First-principles data

| Crystal | Space group | System | experiment | Theory | Remark | Result |
|---|---|---|---|---|---|---|
| Fe2 Si1 Sn2 | Cmce | - | - | DFT-PBE | - | highest spin moment of any atom 1.960 μB |
| MnHg2S3 | I-4m2 | +1% biaxial strain in the (100) plane | - | DFT-PBEsol | - | highest spin moment of any atom 3.808 μB; energy relative to the unstrained structure 1.178 meV atom⁻¹; average of the two in-plane principal stresses (tension taken as positive) 0.818 GPa |
| Ba5 Cr1 O15 Ti4 | Cmmm | - | - | PBE+U | - | highest spin moment of any atom 2.580 μB |
| Mn3O4 | Fd-3m | at 8 GPa | Mn3O4 (hausmannite, I41/amd) at ambient pressure: ordered moment = 3.78 μB (for Mn, 29 K, tetrahedral A site) | rev-vdW-DF2 | - | highest spin moment of any atom 3.974 μB |
| Cd1 Cr2 O5 | Cmcm | - | - | PBE+U | - | highest spin moment of any atom 2.230 μB |
| Cs2RbNi2F7 | I4/mmm | - | - | DFT-r2SCAN | - | highest spin moment of any atom 1.740 μB |
| Gd1 In2 Lu1 | Fm-3m | - | - | DFT-PBE | - | highest spin moment of any atom 7.034 μB; Poisson's ratio (Hill) 0.331 |
| MnC2O6 | P21/c | +2.4% biaxial strain in the (001) plane, other dimensions held | - | PBE+D3(BJ) | - | highest spin moment of any atom 2.907 μB; energy relative to the unstrained structure 1.010 meV atom⁻¹; average of the two in-plane principal stresses (tension taken as positive) 0.886 GPa |
| As1 Cd2 Fe1 O6 | Cmc21 | - | - | PBE+U | - | highest spin moment of any atom 4.190 μB |
| Co1 V1 Zr1 | Amm2 | - | - | DFT-PBE | - | highest spin moment of any atom 0.000 μB |
| Bi2 Fe1 O6 Sc1 | R3 | - | - | DFT-PBE | not the ground state | highest spin moment of any atom 4.137 μB |
| Cu2 F7 Na1 Ni1 | C2/c | - | - | DFT-r2SCAN | - | highest spin moment of any atom 1.730 μB |